Simulation summary

r2SCAN+rVV10 predicts that N-melilite (Y₂Si₃O₃N₄) has a ρ of 4.33 g/cc, an energy above the convex hull of competing phases of 20 meV atom⁻¹ and an atomisation energy per atom of 6.64 eV per atom.

r2SCAN+rVV10 gives SnCdAg₂SeS₃ in #8 a ρ of 5.18 g/cc, an energy above the convex hull of competing phases of 23 meV atom⁻¹ and an atomisation energy per atom of 3.30 eV per atom.

r2SCAN+rVV10 predicts that AsS in #60 has a ρ of 3.98 g/cc, an energy above the convex hull of competing phases of 24 meV atom⁻¹ and an atomisation energy per atom of 3.21 eV per atom. Experimentally, AsS (realgar, P21/c) has a density of 3.477 g/cm³.

r2SCAN+U gives the barium iron oxide Ba₂Fe₆O₁₁ in #58 a ρ of 4.88 g/cc and an energy above the convex hull of competing phases of 10 meV atom⁻¹.

DFT (r2SCAN) gives Ho₂Hg₃Pb₃ intermetallic in #47 a ρ of 12.65 g/cc, an energy above the convex hull of competing phases of 4 meV atom⁻¹ and a density of states at the Fermi level of 0.46 per eV per atom.

r2SCAN+U predicts that the titanium vanadium oxide TiV₁₅O₂₄ in #1 has a ρ of 4.88 g/cc and an energy above the convex hull of competing phases of 6 meV atom⁻¹.

DFT (r2SCAN) predicts that quadruple perovskite CaCu3Mn4O12 in Im-3 has a ρ of 5.76 g/cc, an energy above the convex hull of competing phases of -5 meV atom⁻¹ and an atomisation energy per atom of 4.85 eV per atom.

r2SCAN+rVV10 predicts that the titanium molybdenum silicide Ti₃Mo₂Si₃ in #193 has a ρ of 5.83 g/cc, an energy above the convex hull of competing phases of 39 meV atom⁻¹, an atomisation energy per atom of 5.84 eV per atom and a density of states at the Fermi level of 0.43 per eV per atom.